{"formula": "cubic GeTe (100)/cubic GaN (110) heterostructure", "xc": "r²SCAN+rVV10 with HSE06 band edges", "valence band lineup (GeTe measured from GaN) [eV]": 2.18, "conduction band lineup (GeTe measured from GaN) [eV]": -0.543}
{"formula": "P212121 GeF2(011) on F-43m CdTe(110)", "xc": "r²SCAN+rVV10 with HSE06 band edges", "valence band lineup (GeF₂ measured from CdTe) [eV]": -2.06, "conduction band lineup (GeF₂ measured from CdTe) [eV]": 1.79}
{"formula": "RuS₂ (100)/FeP₂ (101) heterostructure", "xc": "r²SCAN+rVV10 with HSE06 band edges", "valence band lineup (RuS₂ measured from FeP₂) [eV]": -0.677, "conduction band lineup (RuS₂ measured from FeP₂) [eV]": -0.542}
{"formula": "I-42m Cu2WS4(001) on P4/n SrBr2(001)", "xc": "r²SCAN+rVV10 with HSE06 band edges", "valence band lineup (Cu₂WS₄ measured from SrBr₂) [eV]": 0.622, "conduction band lineup (Cu₂WS₄ measured from SrBr₂) [eV]": -2.59}
{"formula": "Cs₂ZrCl₆ (100)/4H SiC (112̄0) heterostructure", "xc": "r²SCAN+rVV10 with HSE06 band edges", "valence band lineup (Cs₂ZrCl₆ measured from SiC) [eV]": -2.54, "conduction band lineup (Cs₂ZrCl₆ measured from SiC) [eV]": -0.761}
{"formula": "KH (110)/Ca₂V₂O₇ (001) heterostructure", "xc": "r²SCAN+rVV10 with HSE06 band edges", "valence band lineup (KH measured from Ca₂V₂O₇) [eV]": 2.47, "conduction band lineup (KH measured from Ca₂V₂O₇) [eV]": 2.46}
{"formula": "MgSb₂O₆ (100)/CdTe (100) heterostructure", "xc": "r²SCAN+rVV10 with HSE06 band edges", "valence band lineup (MgSb₂O₆ measured from CdTe) [eV]": -3.38, "conduction band lineup (MgSb₂O₆ measured from CdTe) [eV]": -1.40}
{"formula": "CaSe (100)/ScAlN₂ (110) [wurtzite (10-10)] heterostructure", "xc": "r²SCAN+rVV10 with HSE06 band edges", "valence band lineup (CaSe measured from ScAlN₂) [eV]": 0.852, "conduction band lineup (CaSe measured from ScAlN₂) [eV]": -0.511}